DFT results

Fe(BF4)3 (P63/m); r2SCAN+U+rVV10; volume 11.1 Å³ per atom
Pb2AcAgS4 (Cmcm); r2SCAN+rVV10; mean Bader charge (Ag) 0.33 e; mean Bader charge (Pb) 1.07 e; mean Bader charge (Ac) 2.08 e; mean Bader charge (S) -1.14 e
Ni2PdSe4 (Fd-3m, #227); DFT (r2SCAN); Curie temperature 49 K; mean field temperature 55 K; Curie Weiss temperature 55 K; magnon bandwidth 195 meV
Na3Sr3SbAs2 (P-62m, #189); r2SCAN + SOC; r2SCAN gap with the coupling 1.28 eV
Y3GaO6 (Cmc21, #36); DFT (r2SCAN); electrons per atom (filled shells, Y 4d) 1.2; band centre from the valence band top (filled shells, Y 4d) -2.24 eV; electrons per atom (filled shells, Ga 4s) 0.5; band centre from the valence band top (filled shells, Ga 4s) -5.12 eV; electrons per atom (filled shells, Ga 4p) 0.8; band centre from the valence band top (filled shells, Ga 4p) -3.02 eV
Nb3V3B4 (Amm2, #38); DFT (r2SCAN); resistivity times mean free path along worst axis 17.1 ×10⁻¹⁶ Ω m²
C5H5AuClNO (P-1, #2); r2SCAN+rVV10; energy above hull 332 meV/atom; cohesive energy 4.66 eV/atom; density 3.16 g/cm³; formation energy with spin-orbit coupling -0.157 eV/atom
Tc2Br8F (P-1, #2); r2SCAN+rVV10; resistivity times mean free path along worst axis 263 ×10⁻¹⁶ Ω m²; spin polarisation of current 100 %
NiAl2S4 (Imma, #74); DFT (r2SCAN); distance to the next valence band of its spin 0.24 eV
Y2Au3Zn2 (Cmcm, #63); DFT (r2SCAN); nearest neighbours (Au–Zn) 2.57 Å; nearest neighbours (Y–Au) 2.99 Å
Y2RuGa3 (P63/mmc, #194); DFT (r2SCAN); resistivity times mean free path along worst axis 34.8 ×10⁻¹⁶ Ω m²
KUTiTe5 (Pmma, #51); r2SCAN+rVV10; states at the Fermi level 0.30 per eV per atom